First-principles data

formula & space group & theory & cohesive energy from auxiliary-field quantum Monte Carlo [eV per atom] & relative correlation contribution to the cohesive energy [%] \\
\hline
calcium magnesium phosphide (CaMg$_2$P$_2$) & P$\bar{3}$m1, No. 164 & AFQMC on cohesion (with the RPA's size correction) & 3.54 & 37.6 \\
delafossite YCuO$_2$ & R$\bar{3}$m, No. 166 & AFQMC on cohesion (with the RPA's size correction) & 6.024 & 34 \\
silver platinum oxide (AgPtO$_2$) & P2/m, No. 10 & AFQMC on cohesion (with the RPA's size correction) & 3.99 & 64 \\
double perovskite K$_2$LiInF$_6$ & - & AFQMC on cohesion (with the RPA's size correction) & 4.142 & 29 \\